{"compound": "PdSr2", "space_group": "#140", "system": "(100) surface, 14.9 Å film", "method": "SCAN+rVV10", "remark": "doubtful: it includes the strain energy of another functional's geometry", "surface formation energy [J m⁻²]": 0.44}
{"compound": "Ru2Sn3Ti3", "space_group": "#189", "system": "(10-10) surface, 12.6 Å film", "method": "DFT-HSE06", "remark": "doubtful: it includes the strain energy of another functional's geometry", "surface formation energy [J m⁻²]": 1.79}
{"compound": "IrCo2Ni", "space_group": "P-6m2", "system": "(11-20) surface, 5.2 Å film", "method": "HSE03", "remark": "doubtful: it includes the strain energy of another functional's geometry", "surface formation energy [J m⁻²]": 2.02}
{"compound": "Au2Cu2PdZn2", "space_group": "#12", "system": "(001) surface, 18.8 Å film", "method": "r2SCAN+SOC", "remark": "doubtful: it includes the strain energy of another functional's geometry", "surface formation energy [J m⁻²]": 1.42}
{"compound": "Sc5PtAu4", "space_group": "P4/mmm", "system": "(110) surface, 4.7 Å film", "method": "r2SCAN+SOC", "remark": "doubtful: it includes the strain energy of another functional's geometry", "surface formation energy [J m⁻²]": 1.22}
{"compound": "Mg3Pd", "space_group": "P63/mmc", "system": "(11-20) surface, 4.6 Å film", "method": "SevenNet-0 (machine-learned potential)", "surface formation energy [J m⁻²]": 0.67}
{"compound": "MgTi2Ga2", "space_group": "P4/mbm", "system": "(100) surface, 6.9 Å film", "method": "DFT-r2SCAN", "surface formation energy [J m⁻²]": 1.90}
{"compound": "VO", "space_group": "P4/nmm", "system": "(100) surface, 4.2 Å film", "method": "DFT-r2SCAN", "surface formation energy [J m⁻²]": 1.45}
{"compound": "AlCu3La2", "space_group": "#194", "system": "(10-10) surface, 9.6 Å film", "method": "r2SCAN+SOC", "remark": "doubtful: it includes the strain energy of another functional's geometry", "surface formation energy [J m⁻²]": 0.99}
{"compound": "Fe3Mn2Ni3Pt2", "space_group": "#99", "system": "(110) surface, 7.3 Å film", "method": "DFT-r2SCAN", "remark": "not the ground state", "surface formation energy [J m⁻²]": 1.96}
{"compound": "NiAs-type NbS", "space_group": "#194", "system": "(11-20) surface, 9.8 Å film", "method": "MACE-MPA-0 (machine-learned potential)", "surface formation energy [J m⁻²]": 0.87}
{"compound": "GeSb2Ti5", "space_group": "#140", "system": "(101) surface, 4.6 Å film", "method": "BEEF-vdW", "remark": "doubtful: it includes the strain energy of another functional's geometry", "surface formation energy [J m⁻²]": 1.34}
{"compound": "Co5CuGa4", "space_group": "#123", "system": "(110) surface, 8.0 Å film", "method": "DFT-PBEsol", "surface formation energy [J m⁻²]": 1.83}
{"compound": "Ba4GeSi", "space_group": "#166", "system": "(11-20) surface, 13.9 Å film", "method": "DFT-PBEsol", "surface formation energy [J m⁻²]": 0.49}
{"compound": "At6Rb2Te", "space_group": "#87", "system": "(101) surface, 6.7 Å film", "method": "r2SCAN+SOC", "remark": "doubtful: it includes the strain energy of another functional's geometry", "surface formation energy [J m⁻²]": 0.07}
{"compound": "TiV2Ir", "space_group": "Ama2", "system": "(110) surface, 3.9 Å film", "method": "DFT-r2SCAN", "surface formation energy [J m⁻²]": 2.60}